First-principles data

monoclinic Ba₂NbN₃ (C2/c, No. 15), (001) surface, film thickness 19.7 Å by HSE -> mean nearest-neighbour (NN) spacing 2.182 angstrom, film thickness measured between the outermost atomic centers 18.21 angstrom, minimum atomic pair distance r_min 1.849 angstrom